DFT results

N-decorated O vacancy near the interface of amorphous SiO2 on amorphous InGaZnO4, 1.3 Å deep in a-InGaZnO4, measured from interface 1 / DFT-r2SCAN (remark: one site in one model; one charge is only metastable; the glass itself may hold the carrier; the passivant doesn't stay bonded at the defect; includes a wider rearrangement of the stack; an unsure charge correction; the same calculation in HSE06 missed its lab check) / E(+4/+3) − EV, with EV of amorphous InGaZnO4: 1.59 eV
N replacing O near the interface of an amorphous Al2O3 layer on amorphous InGaZnO4, interface 2, depth 2.7 Å into a-InGaZnO4, CN(Ga) = 1, CN(In) = 2, CN(Zn) = 1 / DFT-HSE06 (remark: one site in one model; a metastable level; the glass itself may hold the carrier; includes a wider rearrangement of the stack; this method missed its lab check) / E(+2/+1) − EV, with EV of amorphous InGaZnO4: 2.10 eV / trap level (+2/+1) below EC of a-InGaZnO4: 0.52 eV / E(+2/+1) − EV, with EV of amorphous Al2O3: 2.00 eV / trap level (+2/+1) below EC of a-Al2O3: 3.44 eV